When YSb3Te6 (P2_1/m, #11) is calculated with phonons at Γ and the response to a field (r2SCAN+rVV10), the static dielectric constant used in AMSET is 43.5 and the polar phonon effective energy ħω_eff is 14 meV.
We ran phonons at Γ and the response to a field (r2SCAN+rVV10) on ScInS3 (Cmc2_1, #36) and found that its static dielectric constant used in AMSET is 12.2 and its polar phonon effective energy ħω_eff is 40 meV.
We ran phonons at Γ and the response to a field (r2SCAN+rVV10) on CuPdSbS3 (P212121) and found that its static dielectric constant used in AMSET is 25.3 and its polar phonon effective energy ħω_eff is 15 meV.
When Hf3GeO8 (I-42m, #121) is calculated with phonons at Γ and the response to a field (r2SCAN), the static dielectric constant used in AMSET is 22.2 and the polar phonon effective energy ħω_eff is 65 meV.
When orthorhombic antiperovskite Ca3AsN is calculated with phonons at Γ and the response to a field (r2SCAN+rVV10), the static dielectric constant used in AMSET is 24.0 and the polar phonon effective energy ħω_eff is 37 meV.
We ran phonons at Γ and the response to a field (r2SCAN+rVV10) on CaPb3Te4 (R-3m) (temperature: 600, bands: hse06, carriers: holes, doping: 19) and found that its static dielectric constant used in AMSET is 67.7 and its polar phonon effective energy ħω_eff is 16 meV.
When CuBS2 (I-42d, #122) is calculated with phonons at Γ and the response to a field (r2SCAN), the static dielectric constant used in AMSET is 9.1 and the polar phonon effective energy ħω_eff is 65 meV.
When ordered CdTe0.25S0.75 (I-42m, #121) (temperature: 300, bands: hse06, carriers: electrons, doping: 19) is calculated with phonons at Γ and the response to a field (r2SCAN+rVV10), the static dielectric constant used in AMSET is 9.6 and the polar phonon effective energy ħω_eff is 32 meV.
We ran phonons at Γ and the response to a field (r2SCAN) on Na2ZnPtO4 (P2/c, #13) (temperature: 600, bands: hse06, carriers: holes, doping: 19) and found that its static dielectric constant used in AMSET is 9.8 and its polar phonon effective energy ħω_eff is 49 meV.
We ran phonons at Γ and the response to a field (r2SCAN+rVV10) on WSeS (tungsten sulfoselenide) (P-3m1, #164) and found that its static dielectric constant used in AMSET is 11.2 and its polar phonon effective energy ħω_eff is 30 meV.
We ran phonons at Γ and the response to a field (r2SCAN) on ordered AgIn0.5Al0.5SeS (C2, #5) and found that its static dielectric constant used in AMSET is 9.3 and its polar phonon effective energy ħω_eff is 26 meV.
We ran phonons at Γ and the response to a field (r2SCAN) on AgGaGe2Se6 (Cc, #9) and found that its static dielectric constant used in AMSET is 9.8 and its polar phonon effective energy ħω_eff is 12 meV.